Simulation summary

(111)-cut slab of cubic HfO₂ (P4̄3m) with 3 cationic layers and vacuum on both sides, clean surface, symmetry-constrained by PBEsol on r2SCAN+rVV10 geometries (remark: not checked against measurements) => relative energy of the parent bulk polymorph, referenced to bulk monoclinic P21/c 155.8 meV per cation
free-standing (111) slab of nonpolar orthorhombic (Pbcn) Hf₀.₅Zr₀.₅O₂ with 4 cation layers, indices based on a 4.9 × 5.7 × 5.2 Å unit cell, layered Hf/Zr ordering, bare surfaces by r2SCAN on r2SCAN+rVV10 geometries (remark: not checked against measurements) => relative energy of the parent bulk polymorph, referenced to bulk monoclinic P21/c 107.4 meV per cation
free-standing (111) slab of nonpolar orthorhombic (Pbcn) ZrO₂ with 5 cation layers, indexed with a = 5.0 Å, b = 5.6 Å, c = 5.2 Å, coverage of 1 HF per 48 Å² on each surface by LDA on r2SCAN+rVV10 geometries (remark: not checked against measurements) => relative energy of the parent bulk polymorph, referenced to bulk monoclinic P21/c 198.1 meV per cation